Simulation summary

PBE+D3(BJ) gives W2S3Te (space group #156) (-3.6% [1-100] uniaxial strain) a calculated band gap of 0.63 eV.
PBEsol predicts that GaAl2NP2 (space group #156) (remark: doubtful: the gap is so narrow that the bands may be crossed or inverted) has a calculated band gap of 0.03 eV.